BrCl in Cmcm, Va_Br⁰, 32-atom cell, Br-rich | r2SCAN+D3(BJ) | energy of formation 0.93 eV
NaRuPb2O6 in P21/c | DFT (r2SCAN) | V/N 13.0 Å³/atom
Sr3Al2SnO9 in P-3m1 | LAK | electronic DOS in a window of about ±0.4 eV centered on the Fermi energy 0.564 states/eV per atom
YRh2B2C in I4/mmm, (100) surface plane, 9.4 Å film | hybrid DFT (HSE06) | electronic DOS in a window of about ±0.2 eV centered on the Fermi energy 0.192 states/eV per atom